Computed values

## GeSi3 (P-4m2), Gd on Ge's site, an ordered alloy
HSE results
d_min(Gd–Si), q = +1: 2.71 angstrom
distance of the Gd atom from the lattice site, charge +1: 0.96 angstrom
d_min(Gd–Si), q = 0: 2.75 angstrom
distance of the Gd atom from the lattice site, charge 0: 0.94 angstrom
d_min(Gd–Si), q = -1: 2.77 angstrom
distance of the Gd atom from the lattice site, charge -1: 0.99 angstrom

## non-crystalline Ga-Zn oxide of metal composition Ga:Zn = 1:2, Ga atom (bonded to 4 O; 2.95 Å from the defect) at an O vacancy (charge 0; the missing O was bonded to 4 Zn; nearest metals Zn at 1.5 Å, Zn at 1.5 Å, Zn at 1.8 Å, Ga at 2.9 Å and Zn at 3.0 Å)
HSE06 on r2SCAN geometries results
remark: such values missed their lab check; a learned potential made the glass
quadrupole interaction constant C_Q of the ⁷¹Ga nucleus: -11.2 MHz

## low-density a-InGaZnO₄ (ρ = 5.24 g/cm³), In atom (bonded to 4 O; 3.14 Å from the defect) at an O vacancy holding one H (charge -1; as H on metal; the missing O was bonded to 2 Ga and 1 Zn; nearest metals Ga at 1.4 Å, Ga at 1.4 Å, Zn at 1.9 Å, Ga at 3.8 Å and In at 3.8 Å)
r²SCAN results
remark: such values missed their lab check, which had only other elements; a learned potential made the glass; metals trap two of the electrons, and in HSE06 such forms are almost never as stable as charge +1
¹¹⁵In C_Q: 227 MHz
EFG asymmetry parameter η: 0.50

## ZrCo₃B₂ (P6/mmm)
RPBE results
remark: not checked against measurements; the lattice has imaginary phonons at 295 K in one or more functionals
ρ₀λ product along a (constant mean free path approximation): 23.1 ×10⁻¹⁶ Ω m²
c-axis ρ₀λ figure of merit in the constant-mean-free-path approximation: 4.80 ×10⁻¹⁶ Ω m²
ρλ averaged over directions at constant λ: 10.2 ×10⁻¹⁶ Ω m²

## (101) face of α-cristobalite (SiO₂) bearing 4.9 single silanols (≡Si–OH) per square nanometre, reaction O-H* + NbF5 → O-NbF4* + HF (first ligand exchange), cell area 1.63 nm²
transition-state theory on RPBE//r2SCAN+rVV10 results
remark: r2SCAN+rVV10 missed its lab check on barriers; the products lie above the transition state
log10 of the number of barrier crossings per second per free site from the gas at 1 Torr and 200 °C: -5.0
log10 of the number of barrier crossings per second per free site from the gas at 1 Torr and 300 °C: -4.2
log10 of the number of barrier crossings per second per free site from the gas at 1 Torr and 400 °C: -3.5
log10(k/s⁻¹) from the adsorbed state at 100 °C: 1.3
log10(k/s⁻¹) from the adsorbed state at 200 °C: 3.5
log10(k/s⁻¹) from the adsorbed state at 300 °C: 5.0

## Ir(111), with a quarter layer of O in fcc hollows (2×2), surface Ir atom (bonded to H and 9 Ir, and to Si of the adsorbate; 1.1 Å below the adsorbate-free surface's top heavy atom; one of 2 alike) beside reacted SiH3 (split into Si (on Ir and O), OH (with O from the slab, with no bond to the surface) and 2 × H (on Ir)), coverage 0.98 per nm²
RPBE ΔSCF on r2SCAN+rVV10 geometries results
remark: its lab check passed, but had no case like this; other products may be lower
Ir 4f7/2 BE (vs. EF, one-point calibration to experiment): 60.66 eV
ΔEB(Ir 4f7/2) relative to the substrate line: -0.15 eV

## gas-phase reaction [InH2Cl]2 → 2 InH2Cl
PBE0-D3(BJ) results
remark: not checked against measurements
298 K dissociation enthalpy: 128.6 kJ mol⁻¹
reaction entropy at 298 K and 1 bar: 164 J/(mol K)

## gas-phase dissociative ionization e⁻ + TiH(NHMe)3 → Ti(NHMe)3⁺ + H + 2 e⁻
r2SCAN-D4//ωB97X-D3(BJ) results
remark: not checked against measurements
thermochemical onset at 0 K: 8.44 eV

## bare Ru(0001) surface, trichloro(cyclopentadienyl)hafnium adsorbed on a full inhibitor layer of (dimethylamino)trimethylsilane (bound by SiMe3(NMe2) → SiC5H14N* + ½ H2; 1.9 per nm²), surface cell area 1.57 nm²
transition-state theory on optB88-vdW//r2SCAN+rVV10 results
remark: not checked against measurements; it binds more strongly between the inhibitors; rates may be too high at low temperature; with estimated vibrations
base-10 logarithm of the rate constant for desorption of the intact molecule in s⁻¹ at 150 °C: 11.4
base-10 logarithm of the rate constant for desorption of the intact molecule in s⁻¹ at 250 °C: 12.7

## bond scission in CH₃OH* yielding CH₂OH* + H* on hexagonal MoSi₂(10-11) terminated by Si atoms
rev-vdW-DF2 results
length of the breaking C-H bond in the transition state: 1.39 angstrom
ν‡ (magnitude of the imaginary frequency, fixed slab): 848 cm⁻¹
net Bader charge of the adsorbate at the transition state: -0.43 e
ΔE_ZPE‡ for the forward reaction: -0.15 eV

## bare W(110) surface, bis(cyclopentadienyl)dihydridomolybdenum adsorbed, surface cell area 1.13 nm²
r2SCAN+rVV10 results
remark: the adsorbed molecule has a nearly broken bond
adsorption-induced change in cell dipole moment, positive with the positive end outward: 0.88 e Å
adsorbate-induced work function shift: -1.43 eV
adsorption-energy ZPE correction: -0.16 eV
adsorption entropy ΔS_ads at 250 °C and 1 bar, harmonic approximation: -201 J/(mol K)

## bare C54-TiSi2(001), Si atom (bonded to 3 C and Cl) of intact adsorbed SiMe3Cl, coverage 0.64 per nm²
r2SCAN ΔSCF on r2SCAN+rVV10 geometries results
remark: not checked against measurements; the thin slab distorts; the surface is metastable, as it has a lower form; at best metastable, as a reacted form is lower
Si 2p3/2 XPS chemical shift vs. Si bonded to 3 C and Cl in TMCS vapor with the work function of the adsorbate-free surface added: -0.99 eV
initial-state part of the Si 2p3/2 shift (relative to Si bonded to 3 C and Cl in gaseous SiMe3Cl, after adding the adsorbate-free surface's work function): 1.11 eV
final-state (screening) part of the Si 2p3/2 shift (relative to Si bonded to 3 C and Cl in gaseous SiMe3Cl, after adding the adsorbate-free surface's work function): -2.10 eV